Computed values

rVV10 predicts that YK$_{2}$O$_{6}$I in Fm-3m (+2% (001) biaxial strain) has a wavenumber of the lowest-lying optical phonon at the Brillouin zone centre (negative if imaginary) of 77.01 cm-1.